Computed values

crystal, space group, case, theory, result
Cd3ZnSe3Te, Pm, "-2.4% biaxial strain in the (010) plane, other dimensions held", DFT (r2SCAN), lowest optical phonon at the zone centre (negative if imaginary) 30.05 cm⁻¹
GeKNO, No. 59, -, hybrid DFT (HSE06), lowest optical phonon at the zone centre (negative if imaginary) -399.3 cm⁻¹
half-Heusler HfIrSb, No. 216, -, DFT (LDA), lowest optical phonon at the zone centre (negative if imaginary) 168.5 cm⁻¹
ordered Mg0.5Cd0.25Zn0.25Te, No. 115, "biaxially strained by +3% in the (110) plane, cell otherwise fixed", LDA+U, lowest optical phonon at the zone centre (negative if imaginary) 35.26 cm⁻¹
CuLaS2, No. 156, at a pressure of 2 GPa, r2SCAN+D3(BJ), lowest optical phonon at the zone centre (negative if imaginary) 73.08 cm⁻¹; mean electronic relative permittivity 7.846; long-wavelength refractive index (mean over directions) 2.801; birefringence (extraordinary less ordinary index) 0.002
As2SnZn, No. 160, -, DFT (PBEsol), lowest optical phonon at the zone centre (negative if imaginary) 44.51 cm⁻¹
CuNiSi2Zr, No. 119, "uniaxial [100] strain of +2.4%, laterally clamped", SevenNet-l3i5 (machine-learned potential), lowest optical phonon at the zone centre (negative if imaginary) 128.7 cm⁻¹
Al2LaO6Y, No. 148, -, SevenNet-l3i5 (machine-learned potential), lowest optical phonon at the zone centre (negative if imaginary) 101.6 cm⁻¹
tetragonal Si2Y, -, -, rev-vdW-DF2, lowest optical phonon at the zone centre (negative if imaginary) 94.27 cm⁻¹
Bi2Br2STe, No. 156, -, PET-MAD-S 1.6+D3(BJ) (machine-learned potential), lowest optical phonon at the zone centre (negative if imaginary) 20.18 cm⁻¹
Ni2Si2Y, No. 139, (110) plane strained biaxially by -2%, DFT (r2SCAN), lowest optical phonon at the zone centre (negative if imaginary) 120.7 cm⁻¹
CuGaNi2, No. 123, -, DFT (PBEsol), lowest optical phonon at the zone centre (negative if imaginary) 159.3 cm⁻¹
CrB-type ScSi, No. 63, -, GAM, lowest optical phonon at the zone centre (negative if imaginary) 224.1 cm⁻¹
Li9NTe3, Pm-3m, -, PET-OMat-S (machine-learned potential), lowest optical phonon at the zone centre (negative if imaginary) 88.33 cm⁻¹
Ti3Sn, Pm-3m, +0.5% uniaxial strain along [111], HSEsol, lowest optical phonon at the zone centre (negative if imaginary) 130.9 cm⁻¹
GeMgO6Te, No. 149, -, DFT (r2SCAN), lowest optical phonon at the zone centre (negative if imaginary) 155.5 cm⁻¹; mean electronic relative permittivity 3.464; long-wavelength refractive index (mean over directions) 1.861; birefringence (extraordinary less ordinary index) -0.192
Cd2MgO7Zn4, No. 8, -, DFT (PBEsol), lowest optical phonon at the zone centre (negative if imaginary) 61.83 cm⁻¹
Cd3SeTe5Zn3, No. 156, at a pressure of 1 GPa, DFT (r2SCAN), lowest optical phonon at the zone centre (negative if imaginary) 19.32 cm⁻¹
AcCsSeTe, No. 160, -, DFT (r2SCAN), lowest optical phonon at the zone centre (negative if imaginary) 45.88 cm⁻¹; mean electronic relative permittivity 4.775; long-wavelength refractive index (mean over directions) 2.185; birefringence (extraordinary less ordinary index) -0.179
IBr, P21/c, -, PBEsol+D3, lowest optical phonon at the zone centre (negative if imaginary) 16.27 cm⁻¹
Pb2Zn4S5Se, R3m, on the lattice of Hg2Zn4S5Se, DFT (r2SCAN), lowest optical phonon at the zone centre (negative if imaginary) -47.21 cm⁻¹
Bi2LaNi, No. 129, in the LaPdBi2 lattice, DFT (PBEsol), lowest optical phonon at the zone centre (negative if imaginary) -48.10 cm⁻¹
ordered Mg0.2Cd0.8S, No. 160, (11-20) plane strained biaxially by -2.4%, PET-MAD-S 1.6 (machine-learned potential), lowest optical phonon at the zone centre (negative if imaginary) 27.24 cm⁻¹
GaAl2As2Sb, Pm, -, MACE-MPA-0 (machine-learned potential), lowest optical phonon at the zone centre (negative if imaginary) 47.50 cm⁻¹
RhSbV, No. 216, at a pressure of 5 GPa, DFT (PBEsol), lowest optical phonon at the zone centre (negative if imaginary) 213.6 cm⁻¹
Co2GeMn, No. 225, +1.6% strain applied along the [111] axis, hybrid DFT (HSE06), lowest optical phonon at the zone centre (negative if imaginary) 195.4 cm⁻¹
ordered GaP0.4As0.6, No. 119, -, PET-OMat-S (machine-learned potential), lowest optical phonon at the zone centre (negative if imaginary) 60.46 cm⁻¹
CdNi4Sc, No. 216, in the ScMnNi4 lattice, DFT (r2SCAN), lowest optical phonon at the zone centre (negative if imaginary) 138.7 cm⁻¹
beta-HfMo2O8, C2/c, -1.5% uniaxial strain along [100], DFT (r2SCAN), lowest optical phonon at the zone centre (negative if imaginary) 70.91 cm⁻¹
Mo2Ti, No. 65, in the TiNb2 lattice, DFT (PBEsol), lowest optical phonon at the zone centre (negative if imaginary) 113.7 cm⁻¹
S4Se6Sn4Ti, No. 156, at a pressure of 1 GPa, r2SCAN+D3(BJ), lowest optical phonon at the zone centre (negative if imaginary) 15.38 cm⁻¹
S4Sc2Sr, No. 97, -, r2SCAN+D3(BJ)-ATM, lowest optical phonon at the zone centre (negative if imaginary) 51.72 cm⁻¹; mean electronic relative permittivity 5.076; long-wavelength refractive index (mean over directions) 2.253; birefringence (extraordinary less ordinary index) 0.215